formula & space group & system & theory & remark & isotropic ²⁹Si hyperfine coupling a [MHz] & axial ²⁹Si hyperfine coupling b (A∥ = a + 2b) [MHz] \\
\hline
4H-silicon carbide & P6$_3$mc & defect pair of an O interstitial and a B atom occupying a Si lattice site, 4H polytype, charge 0, spin 1/2, on the hexagonal site of Si, about C1 symmetry, nucleus: Si with 4 C at 1.87 to 1.89 Å, 4.52 Å from the atom with the most spin & PBEsol on HSE06 geometries & the isotropic part lacks core polarization & -10.8 & -1.69 \\